Calculated properties

crystal  space group  system  functional  remark  Co binding energy (one added atom) [eV]
Ni₂Si  Pnma  interstitial cobalt  r²SCAN  with the framework broken  -3.12